Computed values

Within optB88-vdW, a free-standing 2D crystal of YLaC2I2 (Cm, #8) (1-layer slab) is found to have an energy of cleavage of 0.3 J m⁻². Within PBE+D3(BJ), a free-standing 2D crystal of BiSbSe2Te (P2/m, #10) (thickness of 2 layers) is found to have an energy of cleavage of 0.4 J m⁻². Within MACE-MPA-0+D3(BJ) (machine-learned potential), a sheet of Sc2Te3 (R-3m) (3 layers) is found to have an energy of cleavage of 0.4 J m⁻². A free-standing 2D crystal of SnGeS4 (P2/m, #10) (1-layer slab) was studied in LDA (VWN) (remark: doubtful: it includes the strain energy of another functional's geometry), where its energy of cleavage equals 0.2 J m⁻². Within rev-vdW-DF2, a free-standing 2D crystal of HfSTe (P3m1, #156) (1-layer slab) is found to have an energy of cleavage of 0.4 J m⁻². A free-standing 2D crystal of SnGeBi4Se8 (Cm, #8) (1-layer slab) was studied in MACE-MPA-0+D3(BJ) (machine-learned potential), where its energy of cleavage equals 0.4 J m⁻². A sheet of 4H-SnS2 (P63mc) (2 layers) was studied in PET-MAD-S 1.6+D3(BJ) (machine-learned potential), where its energy of cleavage equals 0.3 J m⁻². A free-standing 2D crystal of Hf3S5Se (Cm, #8) (1-layer slab) was studied in PBE+D3(BJ), where its energy of cleavage equals 0.4 J m⁻².